Simulation summary

According to r²SCAN, a C$_\text{N}$ center (site 1 of 3) in In$_2$Al$_2$N$_3$P (space group Pm) (1 of 12 replaced) has a density of electronic states g(E) within roughly 0.4 eV on either side of the Fermi level of 0.123 states/eV per atom.
At the r2SCAN+SOC level, the (100) facet of Hf$_8$Sn (space group I4/mmm) (film 9.5 angstroms in thickness) shows a vacuum work function of 3.55 eV.
At the PBEsol level, Zr$_2$InN (space group R-3m) shows a density of electronic states g(E) within roughly 0.2 eV on either side of the Fermi level of 0.432 states/eV per atom and a mean carrier speed at the Fermi energy of 3.784 10⁵ m/s.
At the AM05 level, B2 TiRu (space group Pm-3m) shows a density of electronic states g(E) within roughly 0.4 eV on either side of the Fermi level of 0.287 states/eV per atom.
According to r²SCAN, a V$_\text{Mg}^{×}$ center in MgSc$_2$In (space group Fm-3m) (supercell of 32 atoms) has a density of electronic states g(E) within roughly 0.4 eV on either side of the Fermi level of 0.791 states/eV per atom.
According to HSE03, a neutral O vacancy (site 2 of 4) in ZnV2O4 (space group R3m) (28-atom cell) (remark: doubtful) has a theoretical widest DOS gap near the Fermi level E$_F$ of 1.257 eV.
According to TM, the (010) facet of SrLaAuSTe$_2$ (space group Cmcm) (film 14.4 angstroms in thickness) has a valence band maximum below the vacuum level of 3.70 eV.
At the r²SCAN level, Pd6AgBi (space group P4/mmm) shows a unit-cell parameter a of 5.644 Å, a cell length c of 4.096 Å, a calculated density of 12.16 g/cm3, a mean NN distance of 2.804 Å and a mean nearest-neighbour (NN) distance of palladium for a coordination number of 12 of 2.847 Å.
At the SOGGA level, the (100) facet of NpAsS (space group P4/nmm) (film 9.5 angstroms in thickness) (remark: doubtful: it includes the strain energy of another functional's geometry) shows a surface energy γ of 1.38 J m⁻².
At the optB88-vdW level, the (110) surface of Ti3Fe2Ga (space group P4/mmm) (4.1 Å film) (remark: doubtful: it includes the strain energy of another functional's geometry) shows a surface energy γ of 2.12 J m⁻².
According to PBEsol, the (10-10) surface of CaCuBi (space group P63mc) (4.0 Å film) has a conduction band minimum below the vacuum level of 3.31 eV.
At the EV93 level, the (001) facet of Zr$_2$CuSi$_4$ (space group Cmcm) (film 3.7 angstroms in thickness) shows a density of electronic states g(E) within roughly 0.2 eV on either side of the Fermi level of 0.499 states/eV per atom.